DFT results

At the PBEsol level, a Ti5NbRu6(001) slab [Immm, No. 71] (19.5 Å film) shows a near-Fermi-level density of states (DOS, window half-width ≈ 0.2 eV) of 0.528 states/eV per atom.
At the PBEsol level, a TaNb10(110) slab [C2/m, No. 12] (9.6 Å film) shows a near-Fermi-level density of states (DOS, window half-width ≈ 0.2 eV) of 1.077 states/eV per atom.
At the HSE06 level, LaZr2Ir2 [I4/mmm, No. 139] shows a near-Fermi-level density of states (DOS, window half-width ≈ 0.2 eV) of 0.662 states/eV per atom.
According to PBEsol, a Sc3PTe(010) slab [P21/m, No. 11] (3.9 Å film) has a near-Fermi-level density of states (DOS, window half-width ≈ 0.2 eV) of 0.965 states/eV per atom.
At the WC level, a Zr2TiN2(010) slab [C2/m, No. 12] (4.6 Å film) shows a near-Fermi-level density of states (DOS, window half-width ≈ 0.2 eV) of 0.472 states/eV per atom.
At the WC level, a thin film exposing the (10-10) face of RuB (about 12 Å thick) shows a near-Fermi-level density of states (DOS, window half-width ≈ 0.2 eV) of 0.406 states/eV per atom.
At the WC level, the (10-10) surface of Sc3Pt2 [P-3m1] (15.7 Å film) shows a near-Fermi-level density of states (DOS, window half-width ≈ 0.2 eV) of 0.793 states/eV per atom.
At the PBEsol level, a ZrCoSi3(100) slab [Cmmm, No. 65] (5.7 Å film) shows a near-Fermi-level density of states (DOS, window half-width ≈ 0.2 eV) of 0.791 states/eV per atom.
According to HSE06, a thin film exposing the (101) face of Hf5AlPb2 (about 7 Å thick, with Ge for the outermost Pb) has a near-Fermi-level density of states (DOS, window half-width ≈ 0.2 eV) of 0.558 states/eV per atom.
According to r2SCAN, the (110) surface of Ge2C [I41/amd] (7.4 Å film) has a near-Fermi-level density of states (DOS, window half-width ≈ 0.2 eV) of 0.404 states/eV per atom.
According to r2SCAN, a U2SbN2(11-20) slab [P-3m1, No. 164] (3.8 Å film) has a near-Fermi-level density of states (DOS, window half-width ≈ 0.2 eV) of 0.882 states/eV per atom, a spin polarization P close to the Fermi level of 89.66 % and a maximum local spin moment of 1.340 μB.
At the HISS+SOC level, the (101) surface of Ir2AuSi2 [I4/mmm] (3.5 Å film) (remark: doubtful) shows a near-Fermi-level density of states (DOS, window half-width ≈ 0.2 eV) of 0.282 states/eV per atom.
At the HSE06 level, a MoMnGaC(11-20) slab [P-3m1, No. 164] (7.4 Å film) shows a near-Fermi-level density of states (DOS, window half-width ≈ 0.2 eV) of 0.296 states/eV per atom, a spin polarization P close to the Fermi level of 21.11 % and a maximum local spin moment of 3.542 μB.
According to r2SCAN+SOC, an IrRhPd(10-10) slab [P-3m1, No. 164] (9.4 Å film) has a near-Fermi-level density of states (DOS, window half-width ≈ 0.2 eV) of 1.371 states/eV per atom.
At the LDA level, Hf2PSe2 [R-3m] shows a near-Fermi-level density of states (DOS, window half-width ≈ 0.2 eV) of 0.298 states/eV per atom.
At the WC level, PdNiSn2 [P-3m1] shows a near-Fermi-level density of states (DOS, window half-width ≈ 0.2 eV) of 0.509 states/eV per atom and a mean carrier speed at the Fermi energy of 7.246 10⁵ m/s.
At the r2SCAN level, a SrZn2InGa(100) slab [I4mm, No. 107] (4.4 Å film) shows a near-Fermi-level density of states (DOS, window half-width ≈ 0.2 eV) of 0.564 states/eV per atom.
According to vdW-DF2, La2Y3 [R-3m, No. 166] has a near-Fermi-level density of states (DOS, window half-width ≈ 0.2 eV) of 1.439 states/eV per atom.
At the r2SCAN+SOC level, a Hf2Nb2C3(001) slab [C2/m, No. 12] (16.0 Å film) shows a near-Fermi-level density of states (DOS, window half-width ≈ 0.2 eV) of 0.444 states/eV per atom.
According to r2SCAN, a MnFe2Co8Ni(010) slab [Cmm2, No. 35] (10.5 Å film) has a near-Fermi-level density of states (DOS, window half-width ≈ 0.2 eV) of 0.760 states/eV per atom, a spin polarization P close to the Fermi level of -65.50 % and a maximum local spin moment of 3.328 μB.
According to vdW-DF-C09, a LaIrAl2(001) slab [Cmcm, No. 63] (14.6 Å film) has a near-Fermi-level density of states (DOS, window half-width ≈ 0.2 eV) of 0.623 states/eV per atom.
According to WC, VSiTe [P4/nmm, No. 129] has a near-Fermi-level density of states (DOS, window half-width ≈ 0.2 eV) of 0.683 states/eV per atom.
At the PBEsol level, a La2IrAg(11-20) slab [R-3m, No. 166] (4.2 Å film) shows a near-Fermi-level density of states (DOS, window half-width ≈ 0.2 eV) of 0.699 states/eV per atom.
According to optB88-vdW, a Mg6RhBi2(10-10) slab [P-62m, No. 189] (21.1 Å film) has a near-Fermi-level density of states (DOS, window half-width ≈ 0.2 eV) of 0.262 states/eV per atom.
At the LDA level, the (311) surface of L12 Ni3Fe [Pm-3m] (6.3 Å film) shows a near-Fermi-level density of states (DOS, window half-width ≈ 0.2 eV) of 1.093 states/eV per atom, a spin polarization P close to the Fermi level of -65.81 % and a maximum local spin moment of 3.086 μB.
At the r2SCAN+rVV10 level, La5Ag4Cu [P4/mmm, No. 123] shows a near-Fermi-level density of states (DOS, window half-width ≈ 0.2 eV) of 0.886 states/eV per atom.
At the LDA+SOC level, a nanosheet of TiSe2 [P63/mmc, No. 194] (2 layers) shows a near-Fermi-level density of states (DOS, window half-width ≈ 0.2 eV) of 0.402 states/eV per atom.
At the optB88-vdW level, the (10-10) surface of Sc6PtSe2 [P-62m] (12.9 Å film) shows a near-Fermi-level density of states (DOS, window half-width ≈ 0.2 eV) of 1.129 states/eV per atom.
At the LDA level, SbSe2 [R-3m, No. 166] (remark: doubtful: it relaxed to a cell whose proportions differ from the given one's by over 8%) shows a near-Fermi-level density of states (DOS, window half-width ≈ 0.2 eV) of 0.596 states/eV per atom.
According to PBEsol, the (110) surface of CV2 [Pbcn] (10.6 Å film) has a near-Fermi-level density of states (DOS, window half-width ≈ 0.2 eV) of 0.873 states/eV per atom.
At the HISS level, a BaIrNiCu(11-20) slab [R3m, No. 160] (4.2 Å film) shows a near-Fermi-level density of states (DOS, window half-width ≈ 0.2 eV) of 0.271 states/eV per atom, a spin polarization P close to the Fermi level of -1.18 % and a maximum local spin moment of 0.943 μB.
At the rev-vdW-DF2 level, the (100) surface of MgLaGa2Al [I-4m2] (10.8 Å film) (remark: doubtful) shows a near-Fermi-level density of states (DOS, window half-width ≈ 0.2 eV) of 0.424 states/eV per atom.